Calculated properties

Formula & Space group & System & Method & Remark & Surface formation energy [J/m^2] \\
\hline
TlPbI3 & Cmcm & (110) surface, 17.5 Å film & MACE-MPA-0 (machine-learned potential) & - & 0.11 \\
PtGe4 (1 0 1) & P4/nbm & film 7.6 angstroms in thickness & DFT (PBE) & doubtful: it includes the strain energy of another functional's geometry & 0.47 \\